Simulation summary

Q: What does SCAN+rVV10 give for a neutral Ru vacancy in Zr2RuGa8 [P4/mmm] (44-atom cell)?
A: The DOS within ~0.4 eV of EF is 0.362 states/eV per atom.

Task: estimate the LDA result for intermetallic Co₃Pd₅ [P4/mmm, No. 123].
Answer: DOS within ~0.4 eV of EF 1.169 states/eV per atom, spin polarization ratio near the Fermi energy -65.58 % and largest atomic spin magnetic moment 1.953 Bohr magnetons

Q: What does GGA-PBEsol give for a neutral vacancy on the Ge sublattice (VGe) (site 2 of 2) in La₈Ge₅Sb [I-4, No. 82] (28-atom supercell)?
A: The DOS within ~0.4 eV of EF is 0.813 states/eV per atom.

Q: What does r²SCAN+SOC give for neutral antisite Zr on the Ir sublattice (ZrIr) in zirconium iridium nitride (Zr₃IrN) [Cmcm, No. 63] (30-atom supercell)?
A: The DOS within ~0.4 eV of EF is 0.590 states/eV per atom.

Task: estimate the HSE result for F substituting for O (site 1 of 2) in La6CN2O3 [C2/m] (16.7% F).
Answer: DOS within ~0.4 eV of EF 0.239 states/eV per atom

Q: What does r²SCAN+SOC give for vanadium tungsten germanide (V₆WGe) [Pm-3, No. 200]?
A: The DOS within ~0.4 eV of EF is 0.861 states/eV per atom.

Q: What does GGA-PBEsol give for an O dopant on a N site (ON) (next to 3 Nb and 3 Ta) in hafnium tantalum niobium nitride (HfTaNb₄N₆) [P-6m2, No. 187] (1 of 24 replaced)?
A: The DOS within ~0.4 eV of EF is 0.214 states/eV per atom.

Q: What does LDA give for a Mg dopant on a Mo site (MgMo) in molybdenum aluminum carbide (Mo₃Al₂C) [P4₁32, No. 213] (1 of 12 replaced)?
A: The DOS within ~0.4 eV of EF is 0.558 states/eV per atom.

Task: estimate the HSE03+SOC result for barium tin antimonide (BaSn₄Sb₂) [R-3m, No. 166] (remark: doubtful).
Answer: DOS within ~0.4 eV of EF 0.506 states/eV per atom

Q: What does LDA give for a neutral W vacancy (next to 1 Mo, 3 Nb and 4 W) in Nb2W3Mo2 [R-3m] (28-atom cell)?
A: The DOS within ~0.4 eV of EF is 0.616 states/eV per atom.

Task: estimate the r²SCAN result for a Ti dopant on a Ta site (TiTa) in 1T-TaS₂ [P-3m1, No. 164] (1 of 9 replaced).
Answer: DOS within ~0.4 eV of EF 0.453 states/eV per atom

Q: What does AM05 give for a neutral vacancy on the Sc sublattice (VSc) in scandium titanium arsenide (ScTi₃As₂) [I4mm, No. 107] (30-atom supercell)?
A: The DOS within ~0.4 eV of EF is 0.940 states/eV per atom.

Q: What does mBEEF give for V3C2Si [P63/mmc]?
A: The DOS within ~0.4 eV of EF is 0.667 states/eV per atom.

Task: estimate the MS1 result for Ba2GeTe5 [Cm].
Answer: DOS within ~0.4 eV of EF 0.134 states/eV per atom

Task: estimate the SOGGA11 result for neutral antisite Ge on the Si sublattice (GeSi) (site 2 of 2) in Ge₅Si₂C [Cm, No. 8] (32-atom supercell).
Answer: DOS within ~0.4 eV of EF 0.103 states/eV per atom

Task: estimate the r²SCAN result for Hf substituting for Ca in Ca2LaAl9 [R-3m] (1 in 8).
Answer: DOS within ~0.4 eV of EF 0.419 states/eV per atom

Task: estimate the r²SCAN result for Cr substituting for V (6-fold site) in V3Mo3B4 [C2] (1 in 9).
Answer: DOS within ~0.4 eV of EF 0.447 states/eV per atom

Q: What does HLE17 give for Sr substituting for Ba (next to 6 Au and 12 Pt) in Ba2Pt5Au5 [Pmmm] (1 in 4)?
A: The DOS within ~0.4 eV of EF is 0.319 states/eV per atom.

Task: estimate the LDA result for intermetallic Ru₂Al₃ [I4/mmm, No. 139].
Answer: DOS within ~0.4 eV of EF 0.350 states/eV per atom

Task: estimate the r²SCAN+SOC result for ZrTi3V2Si6 [Pm].
Answer: DOS within ~0.4 eV of EF 0.609 states/eV per atom

Task: estimate the HSE result for a neutral vacancy on the Zn sublattice (VZn) (next to 2 Pd and 10 Zn) in intermetallic PdZn₅ [P-62m, No. 189] (36-atom supercell).
Answer: DOS within ~0.4 eV of EF 0.234 states/eV per atom

Q: What does OFR2 give for a Ga dopant on a Zn site (GaZn) in zinc nickel selenide (ZnNi₂Se₄) [I4₁/amd, No. 141] (1 of 4 replaced)?
A: The DOS within ~0.4 eV of EF is 0.627 states/eV per atom.

Q: What does GGA-PBEsol give for a neutral vacancy on the C sublattice (VC) in Zr₃HfCN₃ [P4mm, No. 99] (32-atom supercell)?
A: The DOS within ~0.4 eV of EF is 0.309 states/eV per atom.

Task: estimate the HSE06+D3(BJ) result for H₂I₃ [Fdd2, No. 43] (remark: doubtful).
Answer: DOS within ~0.4 eV of EF 0.351 states/eV per atom

Q: What does LDA give for a Se dopant on a P site (SeP) (site 1 of 2) in La₅P₄S [C2/m, No. 12] (1 of 12 replaced)?
A: The DOS within ~0.4 eV of EF is 0.252 states/eV per atom.

Task: estimate the SOGGA11 result for a Li dopant on an Au site (LiAu) (site 1 of 3) in intermetallic Ca₂MgAu₄Ga₃ [P-4m2, No. 115] (1 of 16 replaced).
Answer: DOS within ~0.4 eV of EF 0.471 states/eV per atom

Task: estimate the r²SCAN-L result for a neutral vacancy on the La sublattice (VLa) in lanthanum iridium palladium silicide (La₂Ir₃PdSi₄) [P-4m2, No. 115] (30-atom supercell).
Answer: DOS within ~0.4 eV of EF 0.606 states/eV per atom

Task: estimate the GGA-PBEsol result for a neutral vacancy on the Y sublattice (VY) in intermetallic YPt₂Zn [P4/mmm, No. 123] (32-atom supercell).
Answer: DOS within ~0.4 eV of EF 0.311 states/eV per atom

Task: estimate the r²SCAN result for a neutral Zn self-interstitial (Znᵢ) in intermetallic Sc₃Pd₂Zn₃ [P-62m, No. 189] (24-atom supercell).
Answer: DOS within ~0.4 eV of EF 0.583 states/eV per atom

Task: estimate the HSE03 result for Pd substituting for Ni (site 2 of 2) in RuNi4Si10 [C2/m] (1 in 12).
Answer: DOS within ~0.4 eV of EF 0.208 states/eV per atom

Task: estimate the HSE result for intermetallic La₆PtZn₅ [Cmmm, No. 65].
Answer: DOS within ~0.4 eV of EF 0.659 states/eV per atom

Task: estimate the HSE result for intermetallic Pd₃In₇ [Im-3m, No. 229].
Answer: DOS within ~0.4 eV of EF 0.205 states/eV per atom